Lu5HfN6 (#12) / r2SCAN meta-GGA / density ρ: 12.15 g/cm³ / mean nearest-neighbour distance: 2.304 angstrom / unit-cell parameter a: 5.753 angstrom / cell length b: 9.961 angstrom / lattice constant c: 5.752 angstrom / cell angle beta (conventional cell): 109.5 °
Fe6In2SnSb (P-6m2) / DFT (PBEsol) / volume per atom: 15.9 Å3/atom
Co9AgCu2 (#2), -1.5% biaxial strain in the (001) plane / DFT (PBEsol) / longest center-to-vertex distance in the Ag coordination polyhedron: 2.580 angstrom / out-of-plane strain normal to (001): 1.751 %
Ga5As2Sb3 (#160) / r2SCAN meta-GGA / unit-cell parameter a: 4.212 angstrom / lattice constant c: 51.59 angstrom / density ρ: 5.429 g/cm³ / mean nearest-neighbour distance: 2.535 angstrom
LaRhNiSnSb (#129), -2% biaxial strain in the (100) plane / r2SCAN meta-GGA / lattice constant c: 10.29 angstrom / density ρ: 8.896 g/cm³ / mean nearest-neighbour distance: 2.672 angstrom / minimum distance from La to its nearest neighbors: 3.327 angstrom / longest center-to-vertex distance in the La coordination polyhedron: 3.450 angstrom / out-of-plane strain normal to (100): 1.748 %
ScZr5 (Cm) / HSE06 hybrid DFT / E_f: -0.02 eV/atom
Cr4VN3 (P63/mmc) / DFT (PBEsol) / density of states within about 0.4 eV of the Fermi energy: 0.958 states/eV per atom / spin polarization near the Fermi level: 24.38 % / largest on-site spin moment: 2.118 μ_B
Au2Mg3 (#166) / SevenNet-l3i5 (machine-learned potential) / E_f: -0.34 eV/atom
YGa3 (#221), -3% biaxial strain in the (001) plane, other dimensions held / r2SCAN meta-GGA / density of states within about 0.2 eV of the Fermi energy: 0.388 states/eV per atom / E(ε) − E(0): 23.49 meV/atom / mean in-plane stress σ_∥ (positive = tensile): -6.742 GPa
NaGaTe2 (#115), +0.5% biaxial strain in the (001) plane / HLE17 / strong-absorption onset (α = 10 μm⁻¹): 2.692 eV / spectral reflectance at 589 nm: 21.27 % / real part of the complex refractive index at 589 nm: 2.705 / extinction coefficient k at 589 nm: 0.125 / real part of the complex refractive index at 193 nm: 2.227 / extinction coefficient k at 193 nm: 1.556
ZnCdTe2 (#115), +1.5% uniaxial strain along [110] / DFT (PBEsol) / volume per atom: 31.1 Å3/atom
BaPbTaNbO6 (F-43m) / HSE06 hybrid DFT / density of states within about 0.2 eV of the Fermi energy: 0.290 states/eV per atom
CoPtNiGa (#129) / DFT (PBEsol) / density ρ: 12.87 g/cm³ / mean nearest-neighbour distance: 2.505 angstrom / unit-cell parameter a: 3.817 angstrom / lattice constant c: 6.774 angstrom / average nearest-neighbor distance at the 12-coordinate Co site: 2.542 angstrom
Mn3Fe2Pd (P3m1) / DFT (PBEsol) (remark: not the ground state; doubtful) / lowest zone-centre optic mode frequency (negative when imaginary): 77.07 cm-1
Pb4CdS2Se3 (#166) / HSE06 hybrid DFT / E_f: -0.59 eV/atom
CdZnS2 (P3m1), +1% biaxial strain in the (0001) plane / DFT (PBEsol) / harmonic mean of the directional hole effective masses: 0.411 mₑ / E(ε) − E(0): 1.291 meV/atom / mean in-plane stress σ_∥ (positive = tensile): 1.103 GPa